[transition-state theory on ωB97M-V//r2SCAN+rVV10] Si(100)-(2×1), with one H on each dimer atom, tricarbonyl(2,3-dimethylbutadiene)ruthenium adsorbed, 1.18 nm² cell (remark: not checked against measurements): log10 of the rate constant of molecular desorption in s⁻¹ (150 °C) = 11.0, log10 of the rate constant of molecular desorption in s⁻¹ (250 °C) = 12.4
[r²SCAN] interstitial molecular O2 in amorphous gallium zinc oxide (Ga:Zn = 1:2), charge -2, as a peroxide ion, with O bonded to Zn at 2.01 Å, Zn at 2.04 Å, and O bonded to Ga at 1.93 Å, Zn at 1.95 Å (remark: a learned potential made the glass): O-O bond length = 1.481 Å, highest harmonic wavenumber of the defect's atoms, with the host held = 852 cm-1, mean Bader charge of that O = -0.71 e
[r2SCAN with HSE06 band edges + a hydrogenic model with r2SCAN's band mass] zinc-blende AsGa (space group F-43m), Si dopant on an As site (Si_As), in the growth that favours it most, with chemical potentials relative to the elements of 0 eV for Si and -0.9 eV for As (remark: not checked against measurements): formation energy with Fermi level at valence band top (charge 0) = 0.92 eV
[optB88-vdW//r2SCAN+rVV10] amorphous Al2O3 with 7.2 OH per nm², reaction [C6H6N]* + Mo(MeCp)(CO)2(NO) → [C6H6N]Mo(MeCp)(CO)(NO)* + CO (Mo(MeCp)(CO)2(NO) = dicarbonyl(methylcyclopentadienyl)(nitrosyl)molybdenum) at a full inhibitor layer of aniline (bound by aniline + OH* → C6H6N* + H2O; 4.5 per nm²), less one molecule per cell,, 1.11 nm² cell (remark: not checked against measurements; an unconfirmed saddle; one patch of a glass that a learned potential made; the slab has a lower form): transition-state energy (relative to the separated reactants) = 1.37 eV, activation barrier (from the adsorbed state) = 2.20 eV
[r2SCAN+rVV10] single Na atom on suspended 1H-MoS2 monolayer with a 21.8° 5-7 tilt grain boundary having S-S bonds, where it lands (remark: this method missed its lab check): distance from the sheet's mid-plane = 3.38 Å
[transition-state theory on PBE0-D3(BJ)] gas-phase reaction AlMe2Cl + HF → AlMe2F + HCl (remark: not checked against measurements; the saddle lies below the separated products; the reactants first form a complex; the barrier from the reactants' complex may be much higher): log10 of the rate per molecule in s⁻¹ under 100 Pa of the co-reactant (200 °C) = 6.9, log10 of the rate per molecule in s⁻¹ under 100 Pa of the co-reactant (300 °C) = 6.1, log10 of the rate per molecule in s⁻¹ under 100 Pa of the co-reactant (400 °C) = 5.6
[transition-state theory with Eckart tunneling on PW6B95-D3(BJ)//ωB97X-D3(BJ)] gas-phase abstraction Ir(MeCp)(cod) + CH3 → Ir(cyclo[C(CH2)CHCHCHCH])(cod) + CH4, cod: 1,5-cyclooctadiene (remark: not checked against measurements): log10 of the rate constant in cm³ molecule⁻¹ s⁻¹ (100 °C, high-pressure limit) = -17.5, log10 of the rate constant in cm³ molecule⁻¹ s⁻¹ (200 °C, high-pressure limit) = -16.9, log10 of the rate constant in cm³ molecule⁻¹ s⁻¹ (300 °C, high-pressure limit) = -16.4, log10 of the rate constant in cm³ molecule⁻¹ s⁻¹ (400 °C, high-pressure limit) = -16.0
[TASK] interstitial H near the interface of nitrided SiO2 on 4H-SiC(11-20), 5.5 Å into the amorphous SiO2 from interface 1, bonded to 1 O at charge +1, bonded to 1 Si at charge -1 (remark: one site in one model; a metastable level in HSE06; its depth differs with its charge; the same calculation in HSE06 missed its lab check): transition level above valence band of 4H-SiC (+1/0) = 1.85 eV, transition level above valence band of 4H-SiC (0/-1) = 1.07 eV
[PBEsol (partly with r2SCAN force constants) + T-matrix and Boltzmann transport] alpha-Ga2O3 (space group R-3c), B dopant on a Ga site (B_Ga), neutral, B relaxed off the site, 1e20 defects/cm³, averaged over directions (remark: the same calculation in r2SCAN missed its lab check; the change in the bonds probably reaches beyond the atoms calculated): lattice thermal conductivity at 300 K (free paths limited by boundaries to 20 nm) = 5.03 W/(m K), lattice thermal conductivity at 300 K (free paths limited by boundaries to 100 nm) = 7.44 W/(m K), lattice thermal conductivity at 300 K (free paths limited by boundaries to 1000 nm) = 10.8 W/(m K)
[transition-state theory on HSE06-D3(BJ)//r2SCAN+rVV10] a-TiO2 slab with 4.1 surface OH per nm², reaction O-H* + MoO2(acac)2 → O-MoO(OH)(acac)2* (MoO2(acac)2 = bis(acetylacetonato)dioxomolybdenum), 1.46 nm² cell, gas at 10 Pa (remark: r2SCAN+rVV10 missed its lab check on sticking probabilities; a higher saddle may lie on the way; a lower path may exist; a lower, reacted state exists; one patch of a glass that a learned potential made; with estimated vibrations): log10 of the rate constant of the reaction from the adsorbed state in s⁻¹ (250 °C) = -0.4
[r2SCAN+rVV10] hydrogenated amorphous silicon carbonitride (SiCN:H) with 21% H (modelled as Si46N32C26H28), one CO molecule, at one cell's lowest site, centred 2.65 Å from the nearest atom of the undisturbed glass, closest contact C to H 2.53 Å, at rest (remark: the glass is a bond-switching model; for the intact gas, which may also react with the glass): harmonic wavenumber of the guest with the glass held still (highest mode) = 2180 cm-1, harmonic wavenumber of the guest with the glass held still (2nd highest mode) = 100 cm-1, harmonic wavenumber of the guest with the glass held still (3rd highest mode) = 80 cm-1, harmonic wavenumber of the guest with the glass held still (4th highest mode) = 60 cm-1, harmonic wavenumber of the guest with the glass held still (5th highest mode) = 50 cm-1
[PBE0-D3(BJ)/SMD//B3LYP-D4] OH⁻-induced rupture of the Ge–H bond of GeH3-H in aqueous media, 3 further explicit waters, etchant at 1 mol/L, associative path (remark: this method missed its lab check; the change with temperature is unreliable; rough, as its top isn't a saddle; ωB97M-V's barriers for Ge and SiGe are far above those from measured etch rates): log10 of the Eyring rate per bond in s⁻¹ (80 °C, 1 mol/L of etchant) = -5.9
[ωB97M-V//ωB97X-D3(BJ)] gas-phase dissociative ionization e⁻ + dmae → (CH3)2NCH2CHO⁺ + H + 2 e⁻, parent molecule: 2-dimethylaminoethoxyl radical (remark: not checked against measurements): thermochemical threshold energy at 0 K = 8.63 eV
[r2SCAN+rVV10] borophosphosilicate glass with three B and two P to 14 Si (modelled as Si28B6P4O75), reaction P-O + H2 → P-H + H-O of one molecule with one P-O bond, at one 1.56 Å bond picked as typical, with the attacked P bonded to 4 O, and the leaving O to 1 P and 1 Si at an angle of 147° to the bond, before the molecule comes (remark: the glass is a bond-switching model): Bader charge of the attacked P = 3.77 e, Bader charge of the leaving O = -1.61 e
[HSE06 on r2SCAN+rVV10 geometries] ZrO2:(Ga,F) in the polar Pca2₁ phase, 6.25% cation-site Ga and 3.12% anion-site F, stress-free, one quasi-random Zr30Ga2O62F2 cell, uniform polarization reversal through the tetragonal structure: calculated band gap (at the transition state) = 5.69 eV
[PBE0-D3(BJ)//ωB97X-D3(BJ)] gas-phase reaction e + PCl2Br → PCl2 + Br⁺ + 2e (remark: not checked against measurements): thermochemical threshold energy at 0 K = 14.36 eV
[transition-state theory on rev-vdW-DF2//r2SCAN+rVV10] clean TiN (100) facet, reaction MoCl5 → MoCl4* + Cl* at a full inhibitor layer of hexafluoroacetylacetone (enol) (bound by Hhfac → C5HO2F6* + ½ H2; 2.8 per nm²), 1.78 nm² cell, gas at 10 Pa (remark: not checked against measurements; a product has no bond to the surface, and might desorb; an unconfirmed saddle; other bonds change too; the adsorbed precursor is ionized, so this holds only at about one per cell; the product can fall back, so it assumes a further step that takes 1 s; with estimated vibrations): log10 of the net rate per site in s⁻¹, ignoring competing reactions (250 °C) = -11.1, log10 of the net rate per site in s⁻¹, ignoring competing reactions (400 °C) = -10.5, log10 of the net rate per site in s⁻¹, ignoring competing reactions (550 °C) = -11.3
[r2SCAN on r2SCAN+rVV10 geometries] adsorbate-free Al(111), surface Al atom (bonded to 6 Al, and to Cl and Mo of the adsorbate; 0.3 Å above the adsorbate-free surface's top heavy atom) beside the adsorbed product of the step MoOCl4 → MoOCl3* + Cl*, coverage 0.91 per nm² (remark: the product may have lower forms): Bader charge of Al (ground state) = 0.73 e, Bader charge of Al (with the core hole, counting its charge) = -0.51 e
[rev-vdW-DF2//r2SCAN+rVV10] HfF4(100) facet, ligand transfer F* + HCl → Cl* + HF, which hands Cl to a top Hf atom (originally bonded to 6 F), 1.52 nm² cell (remark: r2SCAN+rVV10 missed its lab check on barriers): activation barrier (from the adsorbed state) = 0.54 eV, transition-state energy (relative to the separated reactants) = 0.01 eV, reverse barrier (from the adsorbed products) = 0.12 eV, overall barrier (largest rise from any state to a later one, desorption included) = 0.78 eV
[scalar-relativistic r2SCAN] pair of neutral Sn and Te atoms in vacuum, lowest electronic state found, relative to the separate atoms (remark: not checked against measurements): interaction energy (1.4 Å apart) = 53.27 eV, interaction energy (1.5 Å apart) = 34.86 eV, interaction energy (1.6 Å apart) = 22.32 eV, interaction energy (1.8 Å apart) = 7.564 eV, interaction energy (2 Å apart) = 0.446 eV, interaction energy (2.2 Å apart) = -2.761 eV
[PBEsol + non-self-consistent spin-orbit coupling on rescaled r2SCAN geometries] Mo (space group Im-3m), free-standing 1.73 nm thick (100) film, 11 atomic layers, 300 K, current along [011] (remark: not checked against measurements): ballistic conductance per width = 19.3 G₀/nm, ballistic conductance per cross-sectional area = 0.871 ×10¹⁵ S/m², ratio to the bulk's ballistic conductance per area = 0.712, ratio to the bulk's conductivity (at the same constant relaxation time) = 0.392
[a collision-limit estimate on CCSD(T)//PBE0-D3(BJ)] gas-phase reaction TeMe(iBu) → TeMe + iBu (remark: not checked against measurements; spin-orbit coupling is treated only roughly): log10 of an upper bound on the high-pressure rate constant in s⁻¹ (200 °C) = -5.2, log10 of an upper bound on the high-pressure rate constant in s⁻¹ (300 °C) = -0.9, log10 of an upper bound on the high-pressure rate constant in s⁻¹ (400 °C) = 2.1
[RPBE on r2SCAN geometries] cubic AuCu3 (space group Pm-3m), γ-line for a rigid shift of 1/6[11-2] on the (111) plane, between atomic planes 2.19 Å apart, under 2% compressive biaxial strain in the plane (remark: not checked against measurements): unstable stacking fault energy (relaxed only along the normal) = 142 mJ/m², fault energy after the whole slip (relaxed only along the normal) = 121 mJ/m²
[transition-state theory on rev-vdW-DF2//r2SCAN+rVV10] Cu2O(100) slab with 5.6 bridge-bonded OH per nm² (native Cu oxide model), reaction O-H* + HfCl4 → O-HfCl3* + HCl at a full inhibitor layer of butylphosphonic acid (bound by BuPO3H2 + OH* → PC4H10O3* + H2O; 5.6 per nm²), less one molecule per cell,, 1.43 nm² cell, gas at 10 Pa (remark: not checked against measurements; from a constrained structure, not a true saddle; the reference layer relaxed to a lower form; the true top may be higher; with estimated vibrations): log10 of the net rate per site in s⁻¹, ignoring competing reactions (150 °C) = -13.9, log10 of the net rate per site in s⁻¹, ignoring competing reactions (250 °C) = -11.3, log10 of the net rate per site in s⁻¹, ignoring competing reactions (350 °C) = -9.5